Sr3Ni2O6 (I4/mmm, No. 139) was studied in PBEsol+DMFT at 600 K, where its magnetic-ion contribution to the states at the poorer edge of that gap equals 0.00 %.
Within PBEsol+DMFT at 600 K, Mg14ZnMnO16 (P4/mmm, No. 123) is found to have a magnetic-ion contribution to the states at the poorer edge of that gap of 0.00 %.
perovskite CaRuO3 was studied in r2SCAN+DMFT at 600 K, where its magnetic-ion contribution to the states at the poorer edge of that gap equals 0.00 %.
SrCoF5 (P21/c) was studied in PBEsol+DMFT at 600 K, where its magnetic-ion contribution to the states at the poorer edge of that gap equals 94 %.
Within r2SCAN+DMFT at 600 K, alpha-MnMoO4 (double counting: following, bands: r2scan, kelvin: 600) is found to have a magnetic-ion contribution to the states at the poorer edge of that gap of 1 %.
pyrochlore Dy2V2O7 was studied in PBEsol+DMFT at 600 K (remark: 4f levels left out), where its magnetic-ion contribution to the states at the poorer edge of that gap equals 84 %.
Ca8Zn3CoSi8O28 (P-4) was studied in PBEsol+DMFT at 600 K, where its magnetic-ion contribution to the states at the poorer edge of that gap equals 5 %.
Within PBEsol+DMFT at 600 K, K3MgCo2F9 (P4/mmm, No. 123) is found to have a magnetic-ion contribution to the states at the poorer edge of that gap of 97 %.
Mn4OF6 (P42/nmc, No. 137) was studied in PBEsol+DMFT at 600 K, where its magnetic-ion contribution to the states at the poorer edge of that gap equals 0.00 %.
Y3NiAlS7 (P63, No. 173) was studied in r2SCAN+DMFT at 600 K, where its magnetic-ion contribution to the states at the poorer edge of that gap equals 33 %.
Within PBEsol+DMFT at 600 K, Co-åkermanite (Ca2CoSi2O7) is found to have a magnetic-ion contribution to the states at the poorer edge of that gap of 4 %.
Ruddlesden-Popper Sr3Fe2O6 (I4/mmm) was studied in PBEsol+DMFT at 600 K, where its magnetic-ion contribution to the states at the poorer edge of that gap equals 57 %.
ZnNi9O10 (P-1, No. 2) was studied in PBEsol+DMFT at 600 K, where its magnetic-ion contribution to the states at the poorer edge of that gap equals 0.00 %.
Within r2SCAN+DMFT at 600 K, ZnCrF5 (C2/c, No. 15) (double counting: following, bands: r2scan, kelvin: 600) is found to have a magnetic-ion contribution to the states at the poorer edge of that gap of 87 %.
perovskite CdVO3 (Pnma) was studied in PBEsol+DMFT at 600 K, where its magnetic-ion contribution to the states at the poorer edge of that gap equals 0.00 %.
Within PBEsol+DMFT at 600 K, Mg2Mn3O8 (P63mc, No. 186) is found to have a magnetic-ion contribution to the states at the poorer edge of that gap of 57 %.
Within r2SCAN+DMFT at 600 K, Na4RuO4 (P-1) (double counting: following, bands: r2scan, kelvin: 600) is found to have a magnetic-ion contribution to the states at the poorer edge of that gap of 59 %.
cubic perovskite SrVO3 was studied in PBEsol+DMFT at 600 K, where its magnetic-ion contribution to the states at the poorer edge of that gap equals 0.00 %.
Sr2Fe2O5 (Fmmm, No. 69) was studied in PBEsol+DMFT at 600 K, where its magnetic-ion contribution to the states at the poorer edge of that gap equals 0.00 %.
Ba3Ru2O7 (I4/mmm, No. 139) was studied in r2SCAN+DMFT at 600 K, where its magnetic-ion contribution to the states at the poorer edge of that gap equals 0.00 %.
Within r2SCAN+DMFT at 600 K, MgMo2O4 (Fd-3m, No. 227) is found to have a magnetic-ion contribution to the states at the poorer edge of that gap of 0.00 %.
Within r2SCAN+DMFT at 600 K, SmNiO3 (Pnma, No. 62) (remark: 4f levels left out) is found to have a magnetic-ion contribution to the states at the poorer edge of that gap of 0.00 %.
Within PBEsol+DMFT at 600 K, angelellite (Fe4O3(AsO4)2) (P-1, No. 2) is found to have a magnetic-ion contribution to the states at the poorer edge of that gap of 42 %.